ωB97M(2) with measured sublimation enthalpies run on reaction Ni(acac)2(g) + 3/2 HCHO(g) → Ni(s) + 3 C2H2(g) + 11/2 CO(g) + 11/2 H2(g), acac: acetylacetonate (remark: the same calculation in ωB97M-V missed its lab check) finished: ΔH_rxn(298 K) = 10.91 eV
CCSD(T) with measured sublimation enthalpies run on reaction Pt(acac)2(g) + 6 O2(g) → Pt(s) + 6 CO2(g) + 4 CO(g) + 7 H2(g), acac: acetylacetonate finished: ΔH_rxn(298 K) = -22.73 eV
ωB97M-V with measured sublimation enthalpies and rev-vdW-DF2's formation energy of the solid run on reaction MoF5(g) + 13/4 SiH2I2(g) → MoSi2(s) + 5/4 SiF4(g) + 13/2 HI(g), per MoF5 consumed (remark: this method missed its lab check) finished: ΔH_rxn(298 K) = -4.94 eV
ωB97M-V with measured sublimation enthalpies run on the reaction MoCp2Cl2(g) + CH3OH(g) → Mo(s) + 2 CpH(g) + CO(g) + 2 HCl(g) (remark: this method missed its lab check) finished: ΔH_rxn(298 K) = 1.48 eV
ωB97M-V with measured sublimation enthalpies and rev-vdW-DF2's formation energy of the solid run on reaction Ti(CH3)2Cp2(g) + 1/3 Si3H8(g) → TiSi(s) + 16/7 CpH(g) + 4/3 H2(g) + 4/7 CH4(g) (remark: this method missed its lab check) finished: ΔH_rxn(298 K) = -0.12 eV
ωB97M(2) with measured sublimation enthalpies run on reaction 3 WO2Cl2(g) + 2 CH3CH2I(g) → W(s) + 2 WOCl3(g) + 4 CO(g) + 4 H2(g) + 2 HI(g) (remark: the same calculation in ωB97M-V missed its lab check) finished: ΔH_rxn(298 K) = 8.21 eV
CCSD(T) with measured sublimation enthalpies and rev-vdW-DF2's formation energy of the solid run on reaction Ti(N(CH3)2)4(g) + 2/3 Si3H8(g) → TiSi2(s) + 2 HN(CH3)2(g) + 2 CH3NCH2(g) + 8/3 H2(g) finished: ΔH_rxn(298 K) = 1.51 eV
ωB97M-V with measured sublimation enthalpies run on reaction 1/2 [Al(N(CH3)2)3]2(g) + 1/3 [CuCl]3(g) → Cu(s) + Al(N(CH3)2)2Cl(g) + 1/2 HN(CH3)2(g) + 1/2 CH3NCH2(g) (remark: this method missed its lab check) finished: ΔH_rxn(298 K) = 0.70 eV
CCSD(T) with measured sublimation enthalpies run on reaction Ir(cod)Cp(g) + 23/5 N2H4(g) → Ir(s) + 46/5 HCN(g) + 11/2 H2(g) + 19/5 CH4(g), cod: 1,5-cyclooctadiene finished: ΔH_rxn(298 K) = 2.84 eV
ωB97M-V with measured sublimation enthalpies run on reaction Rh(EtCp)(CO)2(g) + 0.4565 (CH3)3CNH2(g) → Rh(s) + 1.196 cyclo[C(CHCH3)CHCHCHCH](g) + 2 HCHO(g) + 0.4565 HCN(g) (remark: this method missed its lab check) finished: ΔH_rxn(298 K) = 3.07 eV
CCSD(T) with measured sublimation enthalpies and rev-vdW-DF2's formation energy of the solid run on reaction 3 Al(CH3CH(CH2)CH3)3(g) + Cu(P(CH3)3)Cp(g) → CuAl2(s) + Al(CH3CH(CH2)CH3)2Cp(g) + 7 CH3C(CH2)CH3(g) + P(CH3)3(g) + 7/2 H2(g) finished: ΔH_rxn(298 K) = 3.88 eV
ωB97M(2) with measured sublimation enthalpies and rev-vdW-DF2's formation energy of the solid run on reaction 2 Ni(EtCp)2(g) + 3 [Al(CH3)2Cl]2(g) + 5/2 H2(g) → Ni2Al3(s) + 3 Al(CH3)Cl2(g) + 4 cyclo[C(CHCH3)CHCHCHCH](g) + 9 CH4(g) (remark: the same calculation in ωB97M-V missed its lab check) finished: ΔH_rxn(298 K) = 1.15 eV
CCSD(T) with measured sublimation enthalpies and rev-vdW-DF2's formation energy of the solid run on the reaction NiCp(NO)(g) + 2 SiH4(g) → NiSi2(s) + 1/3 CpH(g) + 2/3 C2H2(g) + HCN(g) + CO(g) + 13/3 H2(g) finished: ΔH_rxn(298 K) = -0.90 eV